Simulation summary

Crystal	Symmetry	Theory	Remark	Alloy formation energy referenced to the P63/mmc phases of magnesium and calcium [meV per atom]
CaMg	Cmmm	PET-OMAD-S (machine-learned potential)	doubtful: the cell and its end members may not have kept one structure	-92.53